{"compound": "monoclinic TiO", "space_group": "C2/m, No. 12", "method": "hybrid DFT (HSE06)", "largest unsigned sphere-projected magnetic moment among titanium sites [Bohr magnetons]": 0.60}
{"compound": "Mg2VO3", "space_group": "Immm, No. 71", "method": "hybrid DFT (HSE06)", "largest unsigned sphere-projected magnetic moment among vanadium sites [Bohr magnetons]": 2.19}
{"compound": "MnF2", "space_group": "Pa-3, No. 205", "measured": "MnF2 (rutile, P42/mnm): ordered moment = 5 μB (for Mn)", "method": "hybrid DFT (HSE06)", "largest unsigned sphere-projected magnetic moment among manganese sites [Bohr magnetons]": 4.31}
{"compound": "Sr3NbO6", "space_group": "P21/c, No. 14", "method": "hybrid DFT (HSE06)", "largest unsigned sphere-projected magnetic moment among oxygen sites [Bohr magnetons]": 0.26}